DFT results

Crystal, Space group, Method, Interband part of Im ε(ω) at a photon energy of 0.5 eV, Interband part of Im ε(ω) at a photon energy of 0.75 eV, Interband part of Im ε(ω) at a photon energy of 1 eV, Interband part of Im ε(ω) at a photon energy of 1.25 eV, Interband part of Im ε(ω) at a photon energy of 1.5 eV, Interband part of Im ε(ω) at a photon energy of 2 eV
rhombohedral Ir2RhSc4, #166, DFT-r2SCAN, 31, 28, 33, 30, 30, 20